1. clean AlN(000-1)-(2×2) surface with Al adatoms, reaction N2H4(g) → N2H3* + H* (dissociative adsorption; N2H3 goes to the Al adatom and H to the N rest atom) at an adatom and the nearest rest atom (bare Al and bare N), 1.00 nm² cell: ωB97M-V//r2SCAN+rVV10 (remark: not checked against measurements) adsorption energy before reaction (negative if bound) -2.25 eV, reaction energy (from the separated reactants to the product) -3.24 eV
2. amorphous In-Zn-O with In:Zn = 1:2, O atom (bonded to 1 In and 3 Zn; 3.12 Å from the defect) at an O vacancy (charge +2; the missing O was bonded to 2 In and 2 Zn; nearest metals Zn at 2.2 Å, In at 2.5 Å, In at 2.6 Å, Zn at 2.7 Å and Zn at 3.1 Å): DFT (r2SCAN) (remark: not checked against measurements; a learned potential made the glass; without the cell's charged background, about 0.2 eV higher per unit of positive charge; with the core hole its sign may differ) initial-state O 1s binding-energy shift (relative to its element's mean in the defect-free film) 0.21 eV, initial-state O 1s binding-energy shift (relative to the same atom without the defect) 0.34 eV